Simulation summary

Task: estimate the DFT (r2SCAN) result for heavily bromine-doped β-Ga2O3 (C2/m) with dopants occupying 2.78% of the oxygen sites (1.6×10²¹ atoms/cm³) (periodic array of neutral dopants, site beside 3 Ga (1 of them tetrahedral), at the undoped r2SCAN lattice) (remark: not checked against measurements; forms that distort the whole host were lower).
Answer: mean normal strain (ε_xx + ε_yy + ε_zz)/3 on freeing the cell 1.015 %, lattice strain along a if the cell were freed 0.981 %, lattice strain along b if the cell were freed 0.821 %, lattice strain normal to a and b if the cell were freed 1.242 %, (Δa/a)/N_dopant 6.40 Å^3 and calculated change in E_g due only to the lattice strain from the dopants -0.246 eV

Q: What does DFT (r2SCAN) give for ZnO (hexagonal, P63mc) with 2.78% Ga occupancy on the Zn site (1.2×10²¹ cm⁻³) (periodic charge-neutral doping, pristine r2SCAN lattice constants) (remark: not checked against measurements)?
A: The mean normal strain (ε_xx + ε_yy + ε_zz)/3 on freeing the cell is 0.105 %, the Δc/c upon cell relaxation is 0.194 %, the stress-free strain perpendicular to c is 0.061 %, the (Δa/a)/N_dopant is 0.90 Å^3 and the calculated change in E_g due only to the lattice strain from the dopants is -0.006 eV.

Q: What does DFT (r2SCAN) give for SnO2 (P42/mnm) doped on the Sn site at an atomic ratio Ta/(Ta + Sn) = 3.12% (8.6×10²⁰ cm⁻³) (periodic charge-neutral doping, pristine r2SCAN lattice constants) (remark: not checked against measurements)?
A: The mean normal strain (ε_xx + ε_yy + ε_zz)/3 on freeing the cell is 0.160 %, the Δc/c upon cell relaxation is 0.154 %, the stress-free strain perpendicular to c is 0.163 %, the (Δa/a)/N_dopant is 1.86 Å^3 and the calculated change in E_g due only to the lattice strain from the dopants is -0.055 eV.

Task: estimate the DFT (r2SCAN) result for 3C-SiC (F-43m) with Sn on 3.7% of the C sites (1.8×10²¹ cm⁻³) (periodic array of neutral dopants, at the undoped r2SCAN lattice) (remark: not checked against measurements).
Answer: mean normal strain (ε_xx + ε_yy + ε_zz)/3 on freeing the cell 1.473 %, (Δa/a)/N_dopant 8.22 Å^3 and calculated change in E_g due only to the lattice strain from the dopants 0.029 eV

Task: estimate the DFT (r2SCAN) result for SiGe (F-43m) with Al on 1.56% of the Si sites (3.7×10²⁰ cm⁻³) (ordered alloy, periodic array of neutral dopants, at the undoped r2SCAN lattice) (remark: not checked against measurements).
Answer: mean normal strain (ε_xx + ε_yy + ε_zz)/3 on freeing the cell 0.054 %, (Δa/a)/N_dopant 1.49 Å^3 and calculated change in E_g due only to the lattice strain from the dopants 0.003 eV

Q: What does DFT (r2SCAN) give for R3m InGaZnO4 with Sn substituted for 4% of the In atoms (4.9×10²⁰ cm⁻³) (regular array of neutral impurities, Ga and Zn on separate planes, crystal clamped at its undoped r2SCAN lattice) (remark: not checked against measurements)?
A: The mean normal strain (ε_xx + ε_yy + ε_zz)/3 on freeing the cell is 0.056 %, the Δc/c upon cell relaxation is 0.123 %, the stress-free strain perpendicular to c is 0.022 %, the (Δa/a)/N_dopant is 1.14 Å^3 and the calculated change in E_g due only to the lattice strain from the dopants is -0.008 eV.

Q: What does r²SCAN+rVV10 give for the 2H polytype of MoSe2 (P63/mmc) with tantalum replacing 12.5% of the molybdenum (2.0×10²¹ dopant atoms per cm³) (layered bulk, ordered array of neutral dopants, undoped r2SCAN+rVV10 cell) (remark: not checked against measurements; rough, as the carriers share unlike valleys)?
A: The mean normal strain (ε_xx + ε_yy + ε_zz)/3 on freeing the cell is 0.135 %, the Δc/c upon cell relaxation is -1.043 %, the stress-free strain perpendicular to c is 0.724 %, the (Δa/a)/N_dopant is 0.67 Å^3 and the calculated change in E_g due only to the lattice strain from the dopants is -0.064 eV.

Q: What does DFT (r2SCAN) give for heavily chlorine-doped β-Ga2O3 (C2/m) with dopants occupying 5.56% of the oxygen sites (3.2×10²¹ atoms/cm³) (periodic array of neutral dopants, site beside 3 Ga (1 of them tetrahedral), at the undoped r2SCAN lattice) (remark: not checked against measurements)?
A: The mean normal strain (ε_xx + ε_yy + ε_zz)/3 on freeing the cell is 1.734 %, the lattice strain along a if the cell were freed is 1.954 %, the lattice strain along b if the cell were freed is 1.594 %, the lattice strain normal to a and b if the cell were freed is 1.654 %, the (Δa/a)/N_dopant is 5.47 Å^3 and the calculated change in E_g due only to the lattice strain from the dopants is -0.417 eV.